| Compound | Symmetry | System | Theory | Remark | Result |
|---|---|---|---|---|---|
| YRhBi$_{2}$ | No. 129 | (100) slab, t$_{film}$ = 11.3 Å | PBEsol | doubtful | density of states within about 0.2 eV of the Fermi level 0.605 states/eV per atom |
| Mg$_{2}$AgAlS$_{4}$ | No. 121 | (100) slab, t$_{film}$ = 14.2 Å | r2SCAN+rVV10 | - | surface energy 1.07 J/m2 |
| CrCo$_{5}$ | No. 1 | - | OFR2 | doubtful | calculated band gap 0.00 eV |
| Li$_{2}$TeI$_{6}$ | No. 148 | 2D slab, 2 layers thick | r2SCAN+rVV10+SOC | - | ionization energy 6.43 eV |
| V$_{4}$CrIr$_{5}$ | No. 123 | - | r2SCAN | - | volume 13.5 Å³/atom |
| ordered PtS$_{0.75}$Te$_{1.25}$ | No. 156 | neutral vacancy on the S sublattice (V$_{S}$) (site 1 of 3), supercell of 36 atoms | HSE06+D3(BJ) | - | density of states within about 0.4 eV of the Fermi level 0.300 states/eV per atom |
| Ru$_{2}$Co | No. 164 | Pd-for-Ru substitution (Pd$_{Ru}$), substituted fraction x = 1/18 | PBEsol | - | density of states within about 0.4 eV of the Fermi level 1.301 states/eV per atom; spin polarisation near the Fermi level -5.33 %; largest spin moment on one atom 1.034 μB |
| ordered Co$_{5}$Mo$_{0.5}$W$_{0.5}$Si$_{4}$ | No. 139 | - | r2SCAN | doubtful | energy of formation -0.31 eV/atom |